| crystal | system | method | average Ru–O bond distance for coordinated carboxy groups [Å] | mean bond length from Ru to the ligand's alcohol OH [Å] | dav(Ru–N_amine) [Å] | average ruthenium–water bond length [Å] | H-bond count with outer waters (solute as donor) | no. of H-bonds accepted from outer H₂O |
|---|---|---|---|---|---|---|---|---|
| [Ru(C6H12NO4)(H2O)2]2+ cation in aqueous media | octahedral, doublet, ligand bound by 2 alcohol OH, 1 amine N and 1 carboxyl O, protonated at coordinated alcohol O ×2; ligand, in any protonation state: bicinate | B3LYP-D4/C-PCM with 12 explicit outer waters | 1.998 | 2.008 | 2.067 | 2.124 | 6 | 4 |